optB88-vdW//rev-vdW-DF2 predicts that the reaction CH3F* → CH3* + F* on Co/Si-terminated CoSi(100) (remark: the same calculation in rev-vdW-DF2 missed its lab check) has an E_TS − E_IS, with the adsorbed reactant as initial state of 0.98 eV and an apparent activation energy relative to the gas-phase reactant of 0.58 eV.

DFT (r2SCAN) gives an O atom (bonded to 3 Ga; 2.48 Å from the defect) at an O vacancy (charge +2; the missing O was bonded to 2 Ga; nearest metals Ga at 2.4 Å, Ga at 2.7 Å, Ga at 3.0 Å, Ga at 3.3 Å and Ga at 3.5 Å) in Ga2O3 in the amorphous state (remark: such values missed their lab check; a learned potential made the glass) a ¹⁷O quadrupole coupling constant (C_Q) of 4.86 MHz and an asymmetry η_Q of the quadrupole coupling tensor of 0.32.

ωB97M-V//PBE0-D3(BJ) predicts that the gas-phase reaction Zr(NMe2)3(acac) → Zr(NMe2)2(acac) + NMe2 (acac: acetylacetonato) (remark: not checked against measurements) has a DH_298 (bond dissociation enthalpy) of 308.2 kJ mol⁻¹, a Gibbs free energy of reaction at 298 K and 1 bar of 248 kJ mol⁻¹, a Gibbs free energy of reaction at 500 K and 1 bar of 207 kJ mol⁻¹ and a Gibbs free energy of reaction at 700 K and 1 bar of 166 kJ mol⁻¹.

HSE06 at r²SCAN's lattice gives the B_Mg–H_i pair in rock-salt magnesia (charge 0, C3v symmetry, local vibrational mode: the 3rd highest of 4) (remark: its lab check passed, but had no case like this) a ν_harm of 888 cm^-1.

r²SCAN+rVV10 with PBEsol's Born charges and ε∞ gives perovskite BaTiO3 ((110) film at +2% biaxial strain, space group Cm, pseudocubic axes a ≤ b, single domain at 0 K and fixed strain) (remark: this method missed its lab check; the cell is polar, so this may be a frozen ferroelectric's response) a minimum eigenvalue of the total (electronic + ionic) dielectric tensor of 20.9, an intermediate principal value of the static permittivity tensor of 41.4 and a highest principal value of the static permittivity tensor of 41.7.

DD-PBE0 gives a peroxo species hosting self-trapped holes (charge state +2) in amorphous In-Ga-Zn-O (cation composition 1:3:6) (on atoms within a few Å of an O site at the top of the valence band, originally bonded to Zn at 1.93 Å, Zn at 2.02 Å, Zn at 2.03 Å, Zn at 2.13 Å) (remark: a learned potential made the glass; not checked against measurements, and a related check on crystals missed; one site in one model) a (2+/0) CTL below the CBM of 2.10 eV and a (2+/0) CTL above the VBM of 1.61 eV.

HISS predicts that a-In-Ga-Zn-O (In:Ga:Zn = 3:1:2) containing an H_i defect (168-atom sample no. 6, Fermi level at the conduction band minimum, against ½H2) (remark: a learned potential made the glass; not checked against measurements; includes a lasting rearrangement of the glass) has an E_form at the most stable site (OH beside 2 trapped e⁻, q = -1) of 0.68 eV.

G0W0@r²SCAN + r²SCAN relaxation energies predicts that Pt_Ga in zinc-blende gallium(III) arsenide (space group #216) (remark: spin-orbit coupling matters here, and is left out; less sure for a partly filled d or f shell; not converged with the cell's size; not checked against measurements) has a (0/-) CTL above the VBM of 0.86 eV.

B2GP-PLYP-D3(BJ)//ωB97X-D3(BJ) gives gaseous SOBr⁻ (triplet, anion of: bromooxosulfur) (remark: a ground state's spin is unsure) an E(singlet) − E(triplet) of 0.16 eV.

HISS gives Ga_Si in 4H-silicon carbide (space group #186) (on the hexagonal site of Si, net spin 1 μB at charge 0 and 0 μB at charge -1) (remark: the carrier changes its orbital on the way; such barriers missed their lab check, and real ones can be far lower) a hole capture barrier from Marcus theory (initial charge state -1) of 0.00 eV.

r²SCAN+rVV10 predicts that the reaction [C6H4N3]* + RuO4 → [C6H4N3]O2RuO2* at a full inhibitor layer of benzotriazole (bound by benzotriazole + OH* → C6H4N3* + H2O; 2.1 per nm²) on a-SiO2 with a surface OH coverage of 4.1 per nm² (1.45 nm² cell) (remark: not checked against measurements; one patch of a glass that a learned potential made; the slab has a lower form) has an E_TS relative to the separated reactants of 0.09 eV, an activation energy from the adsorbed state of 0.73 eV and a final-state energy with products adsorbed, relative to reactants at infinite separation of -0.96 eV.

HSE06 on r²SCAN geometries gives a Zn atom (bonded to 5 O; 3.97 Å from the defect) at an O vacancy holding two H (charge 0; as two H on metals; the missing O was bonded to 1 In and 3 Zn; nearest metals Zn at 1.9 Å, Zn at 1.9 Å, In at 2.1 Å, Zn at 2.2 Å and In at 3.6 Å) in amorphous In-Ga-Zn-O (In:Ga:Zn = 5:1:6) (remark: such values missed their lab check; a learned potential made the glass) a C_Q (e²qQ/h) of ⁶⁷Zn of 21.6 MHz.

r²SCAN on HSE06 geometries predicts that interstitial H next to interstitial H in HfSiO4 (space group I41/amd) (charge -1, spin 1/2, about C2 symmetry, nucleus: Si with 2 H at 1.58 Å and 4 O at 1.70 to 1.74 Å, 1.58 Å from the atom with the most spin) (remark: this charge is never the stable one; the isotropic part lacks core polarization) has an isotropic ²⁹Si hyperfine parameter A_iso of 24.0 MHz and a ²⁹Si dipolar hyperfine coupling T (A∥ = a_iso + 2T) of -13.3 MHz.

DFT (r2SCAN) predicts that polar orthorhombic (Pca21) Hf0.5Zr0.5O2 with Al on 3.12% of the cation sites, Sc on 3.12% of the cation sites and compensating vacancies on 1.56% of the O sites (stress-free, one quasi-random Hf15Zr15AlScO63 cell) (remark: not checked against measurements) has a Hill bulk modulus, B_H of 199 GPa and a Hill shear modulus, G_H of 100 GPa.

LAK + Boltzmann transport with a constant mean free path gives CrB-type vanadium monoboride (r2SCAN structure, axes c < a < b) (remark: the same calculation in r2SCAN missed its lab check) an ordinary R_H at 295 K (H ∥ a, low-field limit, negative if electron-like) of -6.15 ×10⁻¹⁰ m³/C, a normal Hall coefficient at 295 K (low field along b, negative for n-type conduction) of -3.28 ×10⁻¹⁰ m³/C, a low-field ordinary R_H (295 K, H ∥ c) of -9.37 ×10⁻¹⁰ m³/C and a direction-averaged ordinary low-field Hall coefficient R_H at 295 K (negative for electrons) of -6.27 ×10⁻¹⁰ m³/C.

r²SCAN + harmonic transition-state theory predicts that interstitial carbon (C_i) diffusion in copper dialuminide (space group #140) (in the fastest direction, along [001], under 1 bar each of CH4 and H2, as if the solution stayed dilute and no compound formed) (remark: not checked against measurements) has a log10 permeability in atoms/(m·s) at 100 °C of -11.4, a log10 permeability in atoms/(m·s) at 400 °C of 6.2 and a log10 permeability in atoms/(m·s) at 800 °C of 14.6.